r²SCAN+rVV10 gives Ga2S2Te (No. 9) a ΔHf of -0.62 eV per atom.
r2SCAN predicts that Sc6MgRu5 (Immm) has a compression modulus of 128 GPa.